Computed values

We ran DD-RSH-CAM on an Ir substitutional on Al in cubic ordered In0.25Al0.75P (space group P-43m) (an ordered alloy) (remark: spin-orbit coupling matters here, and is left out; less sure for a partly filled d or f shell) and found that its ε(+2/+1) − Ev is 0.32 eV, its Ec − ε(+2/+1) is 2.23 eV, its ε(+1/0) − Ev is 0.90 eV, its Ec − ε(+1/0) is 1.65 eV, its ε(0/−1) − Ev is 1.68 eV and its Ec − ε(0/−1) is 0.87 eV.

We ran DD-RSH-CAM on a W substitutional on B in monoclinic Al7BN8 (space group Cm) (an ordered alloy) (remark: spin-orbit coupling matters here, and is left out; not converged with the cell's size; less sure for a partly filled d or f shell; the carriers may be the host's own; a charge may not be stable) and found that its ε(−1/−3) − Ev is 5.58 eV and its Ec − ε(−1/−3) is 0.32 eV.

When the complex formed by a S substitutional on O and an Ag substitutional on Zn in ZnO (zinc oxide) (in its lowest form at each charge) is calculated with hybrid DFT (HSE06) (remark: its two charges lie on unlike sites or axes; not checked against measurements), the ε(0/−1) − Ev is 1.57 eV, the linear pressure coefficient of ε(0/-1) − E_VBM is -1 meV/GPa and the pressure coefficient of EC − ε(0/-1) is 17 meV/GPa.

We ran r2SCAN+rVV10 on r2SCAN geometries on an extra Ni atom in amorphous GeSe (mean over cells' lowest sites) (remark: not checked against measurements; a learned potential made the glass; charge or spin leaves the guest in some cells) and found that its ε(+2/+1) − Ev is 0.15 eV and its ε(+1/0) − Ev is 0.34 eV.

We ran hybrid DFT (HSE06) on a Rh substitutional on Ce in ceria (CeO2) (remark: less sure for a partly filled d or f shell; r2SCAN misplaces the host's 4f levels; the host's gap may be too narrow) and found that its ε(0/−1) − Ev is 1.90 eV, its Ec − ε(0/−1) is 1.73 eV, its ε(−1/−2) − Ev is 2.28 eV, its Ec − ε(−1/−2) is 1.35 eV, its ε(−2/−3) − Ev is 2.91 eV and its Ec − ε(−2/−3) is 0.71 eV.

We ran hybrid DFT (HSE06) on Cr on Al's site in wurtzite AlN (space group P63mc) (net spin 2 μB at charge +1 and 3 μB at charge 0) and found that its ε(+1/0) − Ev is 2.48 eV and its Ec − ε(+1/0) is 3.11 eV.

We ran hybrid DFT (HSE06) on a Zn substitutional on Si in 4H-SiC (on the hexagonal site of Si, net spin 2 μB at charge 0 and 1 μB at charge -1, in a metastable form at charge 0 and -1) (remark: the spin is unsure) and found that its ε(0/−1) − Ev is 0.72 eV and its Ec − ε(0/−1) is 2.42 eV.

When a Re substitutional on As in monoclinic As2Se3 (space group C2/m) (on the 4i site with 6 Se neighbours at a mean 2.68 Å) is calculated with r2SCAN+rVV10 with HSE06 band edges (remark: spin-orbit coupling matters here, and is left out; less sure for a partly filled d or f shell; this method missed its lab check), the ε(+1/−1) − Ev is 0.81 eV and the Ec − ε(+1/−1) is 0.26 eV.

When Au on Si's site next to interstitial vanadium (V, which isn't a vacancy) in diamond cubic Si (space group Fd-3m) (in its lowest form at each charge) is calculated with hybrid DFT (HSE06) (remark: the spin is unsure), the ε(+1/0) − Ev is 0.30 eV, the linear pressure coefficient of ε(+1/0) − E_VBM is -5 meV/GPa and the pressure coefficient of EC − ε(+1/0) is -13 meV/GPa.

We ran hybrid DFT (HSE06) on a Pd substitutional on In in cubic ordered In0.75Al0.25As (space group P-43m) (an ordered alloy) (remark: spin-orbit coupling matters here, and is left out; less sure for a partly filled d or f shell) and found that its ε(0/−1) − Ev is 0.52 eV and its Ec − ε(0/−1) is 0.52 eV.

When a C substitutional on Sr in Aurivillius-phase Ta2Bi2SrO9 (space group Cmc21) is calculated with DD-RSH-CAM, the ε(+2/0) − Ev is 3.99 eV and the Ec − ε(+2/0) is 0.44 eV.

We ran DD-r2SCAN on the complex formed by a Si substitutional on Ga and a Fe substitutional on Ga in β-Ga2O3 (space group C2/m) (in its lowest form at each charge) (remark: the pair may not be bound; its two charges lie on unlike sites or axes; not checked against measurements) and found that its ε(+2/+1) − Ev is 0.70 eV, its linear pressure coefficient of ε(+2/+1) − E_VBM is 15 meV/GPa and its pressure coefficient of EC − ε(+2/+1) is 30 meV/GPa.

When interstitial H next to interstitial O in monoclinic HfO2 (space group P21/c) (net spin 1 μB at charge -2 and 0 μB at charge -3, in a metastable form at charge -3) is calculated with DD-r2SCAN (remark: one charge is never the lowest (negative U); the pair isn't bound at some charges), the ε(−2/−3) − Ev is 4.04 eV and the Ec − ε(−2/−3) is 2.54 eV.

When a H substitutional on Sb in tetragonal ordered AlSb0.5As0.5 (space group P-4m2) (an ordered alloy) is calculated with hybrid DFT (HSE06) (remark: a charge may not be stable; spin-orbit coupling matters here, and is left out), the ε(+2/0) − Ev is 0.26 eV and the Ec − ε(+2/0) is 1.08 eV.

When a Cu substitutional on Ti in tetragonal TiBaO3 (space group P4mm) is calculated with DD-RSH-CAM (remark: the perfect host is probably unstable at 0 K; less sure for a partly filled d or f shell; this method missed its lab check), the ε(0/−2) − Ev is 0.99 eV and the Ec − ε(0/−2) is 3.33 eV.

We ran hybrid DFT (HSE06) on Pd interstitial inside the layer of free-standing monolayer 2H-MoSe2 (remark: the same atoms are lower as another defect; such values missed their lab check) and found that its ε(+2/+1) − Ev is -0.16 eV, its Ec − ε(+2/+1) is 2.14 eV, its ε(+2/+1) − E_vac is -5.89 eV, its ε(+1/0) − Ev is 0.62 eV, its Ec − ε(+1/0) is 1.36 eV and its ε(+1/0) − E_vac is -5.11 eV.

When a vacancy of Sc in cubic Sc2O3 (space group Ia-3) (on the Sc site with 6 O neighbours at a mean 2.12 Å, net spin 1 μB at charge -2 and 0 μB at charge -3) is calculated with DD-r2SCAN (remark: one charge is never the lowest (negative U)), the ε(−2/−3) − Ev is 2.09 eV and the Ec − ε(−2/−3) is 4.62 eV.

We ran DD-RSH-CAM on a Pb substitutional on Hf in zircon-type HfSiO4 (remark: spin-orbit coupling matters here, and is left out; a charge may not be stable) and found that its ε(0/−1) − Ev is 4.70 eV, its Ec − ε(0/−1) is 4.19 eV, its ε(−1/−2) − Ev is 4.73 eV and its Ec − ε(−1/−2) is 4.17 eV.

We ran DFT (r2SCAN) on the complex formed by a Mg substitutional on Ga and As on the Ga site in GaAs (gallium arsenide) (in its lowest form at each charge) and found that its ε(+1/0) − Ev is 0.42 eV, its linear pressure coefficient of ε(+1/0) − E_VBM is 15 meV/GPa and its pressure coefficient of EC − ε(+1/0) is 96 meV/GPa.

When the complex formed by a S substitutional on O and a N substitutional on O in low quartz (SiO2) (in its lowest form at each charge) is calculated with DD-r2SCAN (remark: its two charges lie on unlike sites or axes; not checked against measurements), the ε(0/−1) − Ev is 5.54 eV, the linear pressure coefficient of ε(0/-1) − E_VBM is 20 meV/GPa and the pressure coefficient of EC − ε(0/-1) is 109 meV/GPa.

We ran DD-r2SCAN on the complex formed by a Ga vacancy and a Fe substitutional on Ga in GaN (gallium nitride) (net spin 2 μB at charge 0 and 3 μB at charge -1) (remark: the spin is unsure; may be a broken-symmetry spin state) and found that its ε(0/−1) − Ev is 1.72 eV and its Ec − ε(0/−1) is 1.97 eV.

When a Ta substitutional on Mg in cubic ordered Mg0.75Cd0.25Te (space group P-43m) (an ordered alloy) is calculated with hybrid DFT (HSE06) (remark: spin-orbit coupling matters here, and is left out; less sure for a partly filled d or f shell; a charge may not be stable; the host's gap may be too narrow), the ε(+3/+2) − Ev is 0.20 eV, the Ec − ε(+3/+2) is 2.55 eV, the ε(0/−1) − Ev is 2.66 eV and the Ec − ε(0/−1) is 0.09 eV.

When the Na interstitial in tetragonal ordered Mg0.5Zn0.5Se (space group P-4m2) (an ordered alloy) is calculated with HSE06 + a hydrogenic model with r2SCAN's band mass (remark: a lower state may be missing; the host's gap may be too narrow; this method missed its lab check), the ε(+1/0) − Ev is 2.90 eV and the Ec − ε(+1/0) is 0.04 eV.

We ran DFT (r2SCAN) on an extra Ni atom in amorphous GeS2 (mean over cells' lowest sites) (remark: not checked against measurements; a learned potential made the glass; the guest binds to a flaw of the glass in some cells) and found that its ε(0/−1) − Ev is 1.23 eV.